[PBEsol] Na2SiSeO6 (space group R3) (remark: without LO-TO splitting): highest-frequency Γ mode without LO–TO splitting = 752 1/cm